Crystal & Case & Method & Remark & Result \\
\hline
rutile TiO2 with 1 Ti replaced by La and 1 interstitial hydrogen in a supercell of 8 formula units & lowest arrangement found, stress-free, space group P1, the ideal rutile cell's axes a ≤ b & DFT (PBEsol) & not checked against measurements; the rutile cell is partly reconstructed; undoped rutile TiO2 comes out much too soft; includes local shifts around the defects & mean polar displacement of Ti along a 0.028 Å; mean polar displacement of Ti along b 0.042 Å; mean polar displacement of Ti along c 0.015 Å; ionic polarization from formal charges 7.6 μC/cm² \\
rutile TiO2 supercell (8 formula units) with 1 Bi and 1 Ta substituting for Ti atoms & lowest arrangement found, stress-free, space group Cm, the ideal rutile cell's axes a ≤ b & r²SCAN+rVV10 & not checked against measurements; undoped rutile TiO2 comes out much too soft; includes local shifts around the defects & mean polar displacement of Ti along a 0.092 Å; mean polar displacement of Ti along b 0.092 Å; mean polar displacement of Ti along c 0.047 Å \\
perovskite BaTiO3 with 2 Al for Ti and 1 O vacancy in 8 formula units & lowest arrangement found, stress-free, space group P4mm, pseudocubic axes a ≤ b ≤ c & DFT (PBEsol) & not checked against measurements; includes local shifts around the defects & mean polar displacement of Ti along a 0.000 Å; mean polar displacement of Ti along b 0.000 Å; mean polar displacement of Ti along c 0.144 Å \\
La-substituted rutile TiO2 (8-f.u. supercell, 2 La_Ti, 1 oxygen vacancy) & lowest arrangement found, (101) film clamped to the lattice of MoO2, space group P1, the ideal rutile cell's axes & DFT-LDA & not checked against measurements; the rutile cell is probably only metastable; the rutile cell is partly reconstructed; for one orientation of the dopants; undoped rutile TiO2 comes out much too soft; includes local shifts around the defects & mean polar displacement of Ti along a 0.001 Å; mean polar displacement of Ti along b 0.005 Å; mean polar displacement of Ti along c 0.062 Å; ionic polarization from formal charges 10.6 μC/cm² \\
perovskite SrTiO3 supercell of 4 formula units with 1 Sr replaced by Bi and another 1 by Li & lowest arrangement found, stress-free, space group Pm, pseudocubic axes a ≤ b ≤ c & DFT (PBEsol) & not checked against measurements; omits the quantum motion that keeps real SrTiO3 non-polar; includes local shifts around the defects & mean polar displacement of Ti along a 0.073 Å; mean polar displacement of Ti along b 0.000 Å; mean polar displacement of Ti along c 0.214 Å \\
rutile TiO2 with 1 Gd for Ti and 1 Ta for Ti in 8 formula units & lowest arrangement found, stress-free, space group P1, the ideal rutile cell's axes a ≤ b & DFT-LDA & not checked against measurements; undoped rutile TiO2 comes out much too soft; includes local shifts around the defects & mean polar displacement of Ti along a 0.057 Å; mean polar displacement of Ti along b 0.009 Å; mean polar displacement of Ti along c 0.005 Å \\
Ba-alloyed SrTiO3 perovskite with 4 Ba on the Sr sublattice per 8 formula units & one quasi-random cell, (001) film clamped to the lattice of LaNiO3, space group P42mc, pseudocubic axes a ≤ b & r²SCAN+rVV10 & not checked against measurements; functionals give different forms of the perovskite cell; for one orientation of the dopants; omits the quantum motion that keeps real SrTiO3 non-polar; includes local shifts around the defects & mean polar displacement of Ti along a 0.000 Å; mean polar displacement of Ti along b 0.000 Å; mean polar displacement of Ti along c 0.280 Å \\
Ca-substituted rutile TiO2 (8-f.u. supercell, 1 Ca_Ti, 1 oxygen vacancy) & lowest arrangement found, stress-free, space group Cm, the ideal rutile cell's axes a ≤ b & DFT-LDA & not checked against measurements; undoped rutile TiO2 comes out much too soft; includes local shifts around the defects & mean polar displacement of Ti along a 0.011 Å; mean polar displacement of Ti along b 0.011 Å; mean polar displacement of Ti along c 0.002 Å; ionic polarization from formal charges 0.8 μC/cm² \\
perovskite SrTiO3 with 1 La for Sr and 1 N for O in 8 formula units & lowest arrangement found, stress-free, space group P1, pseudocubic axes a ≤ b ≤ c & r²SCAN+rVV10 & not checked against measurements; functionals disagree on whether it's polar; omits the quantum motion that keeps real SrTiO3 non-polar; includes local shifts around the defects & mean polar displacement of Ti along a 0.016 Å; mean polar displacement of Ti along b 0.025 Å; mean polar displacement of Ti along c 0.034 Å \\
anatase-phase TiO2 with 1 Ga substituted for Ti and 1 Li inserted interstitially in a cell of 16 formula units & lowest arrangement found, stress-free, space group C2, the ideal anatase cell's axes a ≤ b & DFT-LDA & not checked against measurements; includes local shifts around the defects & mean polar displacement of Ti along a 0.003 Å; mean polar displacement of Ti along b 0.003 Å; mean polar displacement of Ti along c 0.000 Å; ionic polarization from formal charges 0.3 μC/cm² \\
anatase-phase TiO2 in which zirconium replaces 4 of the titanium atoms in 8 formula units & one quasi-random cell, stress-free, space group P21, the ideal anatase cell's axes a ≤ b & r²SCAN+rVV10 & not checked against measurements; functionals disagree on how polar it is; includes local shifts around the defects & mean polar displacement of Ti along a 0.029 Å; mean polar displacement of Ti along b 0.029 Å; mean polar displacement of Ti along c 0.000 Å \\
anatase-phase TiO2 with 2 Ga substituted for Ti and 2 H inserted interstitially in a cell of 8 formula units & lowest arrangement found, stress-free, space group P21, the ideal anatase cell's axes a ≤ b & DFT (PBEsol) & not checked against measurements; includes local shifts around the defects & mean polar displacement of Ti along a 0.020 Å; mean polar displacement of Ti along b 0.020 Å; mean polar displacement of Ti along c 0.000 Å; ionic polarization from formal charges 2.4 μC/cm² \\
Hf-alloyed SrTiO3 perovskite with 1 Hf on the Ti sublattice per 4 formula units & stress-free, space group P1, pseudocubic axes a ≤ b ≤ c & DFT (PBEsol) & not checked against measurements; omits the quantum motion that keeps real SrTiO3 non-polar; includes local shifts around the defects & mean polar displacement of Ti along a 0.042 Å; mean polar displacement of Ti along b 0.043 Å; mean polar displacement of Ti along c 0.088 Å \\
Ba-alloyed SrTiO3 perovskite with 1 Ba on the Sr sublattice per 4 formula units & (001) film clamped to the lattice of LaNiO3, space group Cmm2, pseudocubic axes a ≤ b & DFT-LDA & not checked against measurements; for one orientation of the dopants; omits the quantum motion that keeps real SrTiO3 non-polar; includes local shifts around the defects & mean polar displacement of Ti along a 0.000 Å; mean polar displacement of Ti along b 0.000 Å; mean polar displacement of Ti along c 0.154 Å \\
perovskite BaTiO3 supercell of 8 formula units with 1 Ti replaced by Sc and another 1 by Ta & lowest arrangement found, stress-free, space group Cm, pseudocubic axes a ≤ b ≤ c & r²SCAN+rVV10 & not checked against measurements; includes local shifts around the defects & mean polar displacement of Ti along a 0.072 Å; mean polar displacement of Ti along b 0.072 Å; mean polar displacement of Ti along c 0.147 Å \\
rutile TiO2 with 1 Mg for Ti and 1 O vacancy in 8 formula units & lowest arrangement found, (110) film at -2% biaxial strain, space group Cm, the ideal rutile cell's axes a ≤ b & DFT (PBEsol) & not checked against measurements; for one orientation of the dopants; undoped rutile TiO2 comes out much too soft; includes local shifts around the defects & mean polar displacement of Ti along a 0.012 Å; mean polar displacement of Ti along b 0.012 Å; mean polar displacement of Ti along c 0.093 Å \\